First-principles data

crystal  system  theory  remark  result
amorphous InGaZnO4  O atom (bonded to 1 In and 3 Zn at 1.87 to 2.20 Å), defect-free, quenched sample 2  LAK on r2SCAN geometries  such values missed their lab check; a learned potential made the glass  ¹⁷O quadrupolar coupling constant C_Q -2.44 MHz
amorphous In-Ga-Zn oxide (In:Ga:Zn = 5:1:3)  O atom (bonded to 1 In, 1 Ga and 1 Zn; 3.30 Å from the defect) at an O vacancy (charge +2; the missing O was bonded to 2 In, 1 Ga and 1 Zn; nearest metals In at 2.3 Å, In at 2.3 Å, Zn at 2.5 Å, Ga at 2.9 Å and In at 3.3 Å)  HSE06 on r2SCAN geometries  such values missed their lab check; a learned potential made the glass; the structure isn't a minimum in HSE06; includes a lasting rearrangement of the glass  ¹⁷O quadrupolar coupling constant C_Q 5.08 MHz
amorphous indium gallium zinc oxide with an atomic ratio of In:Ga:Zn = 4:2:3  O atom (bonded to 1 In and 3 Zn; 3.93 Å from the defect) at interstitial H (charge -1; as a hydroxyl; nearest metals Ga at 2.2 Å, Zn at 2.2 Å, Ga at 2.5 Å, Zn at 2.6 Å and In at 3.1 Å)  r²SCAN  such values missed their lab check; a learned potential made the glass; metals trap two of the electrons, and in HSE06 such forms are almost never as stable as charge +1; includes a lasting rearrangement of the glass  ¹⁷O quadrupolar coupling constant C_Q 2.51 MHz; η (EFG) 0.81